Calculated properties

One Ar atom in Si2N2O in non-crystalline form (most stable location in one simulation box, center-to-nearest-atom distance in undisturbed glass: 2.42 Å, shortest contact: Ar···O 2.61 Å) was studied in rev-vdW-DF2 on r2SCAN+rVV10 geometries (remark: not checked against measurements; a learned potential made the glass), where its E_sol (vs. free gas, < 0 if bound) equals 1.00 eV.
A La-on-W substitution (La_W) in WSi2 (tungsten silicide) (I4/mmm) (rich limits from the elemental reference phases or the onset of spontaneous vacancy formation, neglecting secondary compound phases) was studied in RPBE on r2SCAN geometries (remark: not checked against measurements; may not be converged with the cell's size), where its solution energy of La under W-rich conditions, relative to bulk La equals 5.58 eV and its solution energy of La under Si-rich conditions, relative to bulk La equals 4.67 eV.
Within RPBE on r2SCAN geometries, Zr on Ti's site in TiAl3 (I4/mmm) (rich limits set by the pure elements or spontaneous vacancies, ignoring other compounds) (remark: not checked against measurements) is found to have a solution energy of Zr under Ti-rich conditions, relative to bulk Zr of -0.12 eV and a solution energy of Zr under Al-rich conditions, relative to bulk Zr of -1.68 eV.
Within DD-PBE0 on r2SCAN geometries, an added Mo atom in a-HfSiO4 (in charge state +3, E_F = (E_VBM + E_CBM)/2, averaged over the most favourable site per cell) (remark: not checked against measurements; a learned potential made the glass) is found to have a solution energy relative to a free Mo atom of -4.20 eV.
One HCl molecule in B- and P-doped silica glass with B:P:Si = 3:2:14 (simulated as Si28B6P4O75) (most stable location in one simulation box, center-to-nearest-atom distance in undisturbed glass: 3.12 Å, shortest contact: H···O 1.72 Å) was studied in r2SCAN on r2SCAN+rVV10 geometries (remark: not checked against measurements; the glass is a bond-switching model; for the intact gas, which may also react with the glass), where its E_sol (vs. free gas, < 0 if bound) equals -0.33 eV.
N bound to the Si vacancy in IrSi (iridium monosilicide) (Pnma) (N next to 4 Ir, host Ir displaced off the lattice sites, including the vacancy's formation, N taken from N2 gas, removed Si referred to the pure element) was studied in r2SCAN meta-GGA (remark: not checked against measurements), where its energy of solution ΔE_sol (ZPE not included) equals 4.26 eV and its heat of solution with zero-point correction equals 4.29 eV.
Within PBEsol on rescaled r2SCAN geometries, the bound vacancy–oxygen pair in Cu (copper) (Fm-3m) (O coordinated by 4 Cu, vacancy formation energy included, O referenced to gas-phase O2) (remark: not checked against measurements) is found to have an energy of solution ΔE_sol (ZPE not included) of 0.50 eV and an energy of solution corrected for zero-point vibrations using r2SCAN frequencies of 0.50 eV.
Co on C's site in TaC (Fm-3m) was studied in optB86b-vdW on r2SCAN geometries (remark: not checked against measurements), where its heat of solution of cobalt (references: bulk Co, diamond-phase carbon) equals 2.79 eV.
Within PBEsol on r2SCAN geometries, the Mn interstitial (Mn_i) in Ti2N (dititanium nitride) (P42/mnm) (remark: not checked against measurements) is found to have a heat of solution of Mn from bulk manganese of 3.63 eV.
Within r2SCAN meta-GGA, Cl bound to the Al vacancy in NiAl (nickel monoaluminide) (Pm-3m) (Cl coordinated by 8 Ni and 5 Al, vacancy formation energy included, Cl referenced to Cl2 gas and removed Al to elemental Al) (remark: not checked against measurements) is found to have an energy of solution ΔE_sol (ZPE not included) of 4.10 eV and a heat of solution with zero-point correction of 4.11 eV.
Within PBE0-D3(BJ) on r2SCAN+rVV10 geometries, one Ne atom in amorphous hydrogenated silicon with 10 at.% hydrogen content (simulated as H12Si108) (most stable location in one simulation box, center-to-nearest-atom distance in undisturbed glass: 2.27 Å, shortest contact: Ne···H 2.35 Å) (remark: not checked against measurements; a learned potential made the glass) is found to have an E_sol (vs. free gas, < 0 if bound) of 0.01 eV.
The Zn interstitial (Zn_i) in MoSi2 (moly disilicide) (I4/mmm) was studied in PBEsol on r2SCAN geometries (remark: not checked against measurements; may not be converged with the cell's size), where its heat of solution of Zn from bulk zinc equals 4.64 eV.
Interstitial P in IrAl (Pm-3m) (most stable site, P next to 2 Al and 4 Ir, P taken from PH3 with release of H2) was studied in r2SCAN+rVV10 on rescaled r2SCAN geometries (remark: not checked against measurements; the real crystal is probably full of vacancies, unlike this ideal one; the small cell strains the interstitial, raising its energy), where its energy of solution ΔE_sol (ZPE not included) equals 6.89 eV and its energy of solution corrected for zero-point vibrations using r2SCAN frequencies equals 6.73 eV.
Within r2SCAN+rVV10 on r2SCAN geometries, an interstitial Al atom in hydrogenated amorphous silicon containing 10 at.% hydrogen (in charge state +1, E_F = (E_VBM + E_CBM)/2, averaged over the most favourable site per cell) (remark: not checked against measurements; a learned potential made the glass; the glass settled further in some cells) is found to have a formation energy with μ_Al = E(bulk Al) of -0.09 eV and a solution energy relative to a free Al atom of -3.83 eV.
One H2O molecule in hydrogenated amorphous carbon (a-C:H) with 36% H (modelled as C96H54) (at one cell's lowest site, centred 2.55 Å from the nearest atom of the undisturbed glass, closest contact H to H 2.18 Å) was studied in r2SCAN on r2SCAN+rVV10 geometries (remark: not checked against measurements; the glass is a bond-switching model; for the intact gas, which may also react with the glass), where its E_sol (vs. free gas, < 0 if bound) equals -0.38 eV.
A Ru-on-W substitution (Ru_W) in W2C (tungsten hemicarbide) (P-31m) (rich limits from the elemental reference phases or the onset of spontaneous vacancy formation, neglecting secondary compound phases) was studied in RPBE on r2SCAN geometries (remark: not checked against measurements), where its solution energy of Ru under W-rich conditions, relative to bulk Ru equals 0.54 eV and its solution energy of Ru under C-rich conditions, relative to bulk Ru equals 0.49 eV.
Within r2SCAN+rVV10, one CO2 molecule in SiO2 (amorphous, ordinary density, from bond switching) (most stable location in one simulation box, center-to-nearest-atom distance in undisturbed glass: 2.85 Å, shortest contact: C···O 2.87 Å) (remark: not checked against measurements; the glass is a bond-switching model) is found to have an E_sol (vs. free gas, < 0 if bound) of -0.47 eV and a zero-point correction to the dissolution energy of 0.02 eV.
Within PBEsol on r2SCAN geometries, an extra Ga atom in amorphous AlN (charge +2, Fermi level at mid-gap, mean over cells' lowest sites) (remark: not checked against measurements; a learned potential made the glass; charge or spin leaves the guest in some cells) is found to have a formation energy with μ_Ga = E(bulk Ga) of 1.94 eV and a solution energy relative to a free Ga atom of -1.13 eV.
One He atom in ZrSiO4 in non-crystalline form (most stable location in one simulation box, center-to-nearest-atom distance in undisturbed glass: 2.56 Å, shortest contact: He···O 2.63 Å) was studied in rev-vdW-DF2 on r2SCAN+rVV10 geometries (remark: not checked against measurements; a learned potential made the glass), where its E_sol (vs. free gas, < 0 if bound) equals 0.02 eV.
an extra Ru atom in amorphous MgSiO3 (charge -1, Fermi level at mid-gap, mean over cells' lowest sites) was studied in PBEsol on r2SCAN geometries (remark: not checked against measurements; a learned potential made the glass), where its formation energy with μ_Ru = E(bulk Ru) equals 4.89 eV and its solution energy relative to a free Ru atom equals -2.88 eV.
An Ag-on-Ta substitution (Ag_Ta) in Ta2N (tantalum heminitride) (P-31m) (rich limits from the elemental reference phases or the onset of spontaneous vacancy formation, neglecting secondary compound phases) was studied in PBEsol on r2SCAN geometries (remark: not checked against measurements), where its solution energy of Ag under Ta-rich conditions, relative to bulk Ag equals 3.35 eV and its solution energy of Ag under N-rich conditions, relative to bulk Ag equals 1.76 eV.
Within r2SCAN meta-GGA, interstitial O in TiB2 (P6/mmm) (most stable site, O next to 1 B, O taken from H2O with release of H2) (remark: not checked against measurements) is found to have an energy of solution ΔE_sol (ZPE not included) of 4.92 eV and a heat of solution with zero-point correction of 4.75 eV.
Cu on Ti's site in Ti (P63/mmc) was studied in RPBE on r2SCAN geometries (remark: not checked against measurements), where its heat of solution of Cu from bulk copper equals 0.14 eV.
an added Ni atom in a-Si3N4 (charge 0 e, most stable site in each amorphous cell, cell-averaged) was studied in HSE06 on r2SCAN geometries (remark: not checked against measurements; a learned potential made the glass; the guest binds to a flaw of the glass in some cells), where its solution energy relative to a free Ni atom equals -2.70 eV.
Interstitial Cl in Ni (Fm-3m) (ferromagnetic, most stable site, Cl next to 6 Ni, Cl taken from HCl with release of H2) was studied in RPBE (remark: not checked against measurements), where its energy of solution ΔE_sol (ZPE not included) equals 5.60 eV and its heat of solution with zero-point correction equals 5.62 eV.
Within r2SCAN+rVV10 on r2SCAN geometries, an added Mo atom in a-Si4O5N2 (charge 0 e, most stable site in each amorphous cell, cell-averaged) (remark: not checked against measurements; a learned potential made the glass) is found to have a formation energy with μ_Mo = E(bulk Mo) of 2.86 eV and a solution energy relative to a free Mo atom of -3.13 eV.
A Ti-on-Ni substitution (Ti_Ni) in NiSi (nickel monosilicide) (Pnma) was studied in r2SCAN meta-GGA (remark: not checked against measurements), where its solution energy of Ti relative to bulk Ti and bulk Ni equals 1.36 eV.
an extra Ir atom in amorphous Ru72B28 (relaxed from the largest voids, mean over sites) was studied in RPBE on r2SCAN geometries (remark: not checked against measurements; a learned potential made the glass), where its formation energy with μ_Ir = E(bulk Ir) equals 0.85 eV and its solution energy at the easiest hop's saddle against bulk Ir equals 2.65 eV.
Within optB86b-vdW on r2SCAN geometries, a gold atom occupying a nitrogen lattice site in tetragonal Mo₂N (I4₁/amd, tetragonal) (chemical-potential range limited by precipitation of the pure elements or by vacancies forming spontaneously, without other compounds as competing phases) (remark: not checked against measurements; the host's order may not be its lowest; the perfect host can distort, which makes this less sure) is found to have a solution energy of Au under Mo-rich conditions, relative to bulk Au of 6.79 eV and a solution energy of Au under N-rich conditions, relative to bulk Au of 7.29 eV.
One N2 molecule in AlN in non-crystalline form (most stable location in one simulation box, center-to-nearest-atom distance in undisturbed glass: 2.49 Å, shortest contact: N···Al 2.07 Å) was studied in PBE0-D3(BJ) on r2SCAN+rVV10 geometries (remark: not checked against measurements; a learned potential made the glass; for the intact gas, which may also react with the glass; the gas is partly an ion, which semilocal DFT favours), where its E_sol (vs. free gas, < 0 if bound) equals 1.52 eV.
The Si interstitial (Si_i) in NbN (niobium(III) nitride) (P-6m2) was studied in r2SCAN meta-GGA (remark: not checked against measurements), where its heat of solution of Si from bulk silicon equals 8.37 eV.
A Ru-on-B substitution (Ru_B) in HfB2 (hafnium diboride) (P6/mmm) was studied in optB86b-vdW on r2SCAN geometries (remark: not checked against measurements; may not be converged with the cell's size), where its solution energy of Ru relative to bulk Ru and bulk B equals 6.10 eV.